DFT results

We ran r²SCAN+rVV10 on initially bare Rh(100), after adsorbing 3.5 Br per nm² (1.15 nm² cell) (remark: its electronic state is in doubt; this method missed its lab check on level shifts) and found that its work function is 4.69 eV and its change in work function from the unmodified surface is -0.52 eV.